DFT results

hybrid DFT (HSE06) predicts that hexagonal tungsten monocarbide (space group P6̄m2) (uniaxial strain ∥ [0001]: +2.4%, transverse dimensions constant) has a mean density of states in a window of roughly ±0.2 eV centred on EF of 0.076 states/eV per atom, a strain energy of 18.66 meV/atom and a tension-positive uniaxial stress of 23.79 GPa.
hybrid DFT (HSE06) predicts that CuCd₂ (space group Fm3̄m) has a calculated band-gap energy of 0.00 eV.